Calculated properties

- TiPt<sub>5</sub>P (P4/mmm), shear strain of +2.25% between the [110] and [001] directions: LDA calculated energy band gap 0.00 eV